Calculated properties

GaTe/Bi$_{2}$Te$_{3}$ heterobilayer | HSE06 with a spin-orbit shift | calculated lower sheet's gap: 0.439 eV | calculated upper sheet's gap: 2.105 eV
AuAgPd$_{4}$ (P2/c), recoil-free γ-ray resonance absorption by gold-197 | r2SCAN meta-GGA | quadrupole splitting (Au): 0.11 mm/s | field gradient Vzz (Au): 1.04 ×10²¹ V/m² | field gradient's asymmetry (Au): 0.23
Na$_{3}$EuC$_{3}$O$_{9}$ (Ama2) | r2SCAN meta-GGA | rms displacement along one axis at 0 K (Na): 0.068 Å | rms displacement along one axis at 0 K (Eu): 0.033 Å | rms displacement along one axis at 0 K (C): 0.054 Å | rms displacement along one axis at 0 K (O): 0.066 Å
W$_{2}$InO$_{2}$F$_{6}$ (Cm) | r2SCAN+U | field gradient Vzz (In): -4.37 ×10²¹ V/m² | field gradient's asymmetry (In): 0.42 | quadrupole coupling size (In): 81.5 MHz | highest NQR line (In): 13.4 MHz